Computed values

As2 Ba3 Mn2 Te2 (I4/mmm, #139) was studied in PBEsol with ACBN0's U's, where its calculated electronic band gap from the ACBN0 pseudohybrid functional equals 1.05 eV.